LDA run on W2MoSe6 in P-6m2 finished: hole mass (harmonic mean over directions) = 1.024 m_e